When O12 Sn1 V6 (No. 148) is calculated with r²SCAN (remark: the magnetic order is undecided), the net magnetic moment is 0.53 μB per atom.
When rhombohedral perovskite LaCuO3 is calculated with PBEsol, the density is 7.38 g/cm³, the energy above competing phases is -18 meV/atom and the states at Fermi level is 0.28 per eV per atom.
When Mn3 Na1 S6 (No. 164) is calculated with r²SCAN, the net magnetic moment is 1.00 μB per atom.
We ran r²SCAN on Be1 O4 Rh2 (No. 62) and found that its volume is 9.7 Å³ per atom.
We ran r²SCAN on Cd1 Cu2 Ga2 S8 Zn3 (No. 1) and found that its formation energy is -0.81 eV per atom.
When Cd1 Mg1 Se4 Zn2 (No. 121) is calculated with r2SCAN+rVV10, the lattice thermal conductivity along a at 300 K by the Boltzmann equation in r2SCAN is 7.31 W/(m K), the lattice thermal conductivity along b at 300 K by the Boltzmann equation in r2SCAN is 7.31 W/(m K), the lattice thermal conductivity along c at 300 K by the Boltzmann equation in r2SCAN is 6.58 W/(m K), the free path beyond which half of the heat is carried at 300 K by the Boltzmann equation in r2SCAN is 120.5 nm, the mean lattice thermal conductivity with one isotope of each element at 300 K by the Boltzmann equation in r2SCAN is 7.30 W/(m K) and the share of the heat-carrying phonons' scattering that is by four-phonon collisions in r2SCAN with dispersion forces at 300 K is 16.4 %.
When InSnTe (R-3m) is calculated with r²SCAN, the density is 5.39 g/cm³, the energy above competing phases is 14 meV/atom and the cohesive energy is 2.95 eV/atom.
When Al1 Rh1 Sc2 (No. 225) (spin-orbit: if heavy) is calculated with linear response in r2SCAN, the electron-phonon coupling λ in r2SCAN, with any correction for spin-orbit coupling is 0.36.
We ran r2SCAN+rVV10 on Cd1 Cu2 Ge1 S1 Te3 (No. 8) and found that its net magnetic moment is 0.00 μB per atom.
When Sb3 Se6 Si1 (No. 146) (wavelength: 1400, thickness: 10) is calculated with r2SCAN, for the best-conducting or the mean polarisation, the photon energy at which transitions between bands give an ε2 of 1 for the best-conducting or the mean polarisation is 0.69 eV.
We ran r²SCAN on Au1 Tl8 (No. 139) and found that its density is 11.66 g/cm³, its energy above competing phases is 37 meV/atom, its cohesive energy is 2.21 eV/atom and its states at Fermi level is 0.60 per eV per atom.
We ran PBEsol on As3 Cu1 Ge2(010) (No. 9) and found that its work function is 4.65 eV.